First-principles data

| Crystal | System | Functional | Remark | Result |
|---|---|---|---|---|
| surface-hydroxylated (0001) α-Al2O3 (areal density of bridging OH = 15.3 nm⁻²) | Al atom (in C6H14AlO2; bonded to 2 O, and to 3 O of the surface) of the adsorbed product of the step O-H* + Al(OiPr)3 → O-Al(OiPr)2* + iPrOH, at a coverage of 0.73/nm² | r2SCAN on r2SCAN+rVV10 geometries | the product may have lower forms | ground-state Bader charge of Al 2.50 e; final-state partial charge on Al from Bader analysis, including the charge of the core hole 2.94 e; adsorbate Bader electron gain in the core-hole state (overstates charge transfer) 0.31 |
| bare AlN(10-10) surface | surface Al atom (bonded to 3 N, and to O of the adsorbate; level with the adsorbate-free surface's top heavy atom) beside reacted AlMe2(OiPr) (split into C4H10AlO (on Al and N) and CH3 (on Al)), at a coverage of 0.59/nm² | r2SCAN on r2SCAN+rVV10 geometries | other products may be lower | ground-state Bader charge of Al 2.41 e; final-state partial charge on Al from Bader analysis, including the charge of the core hole 2.71 e |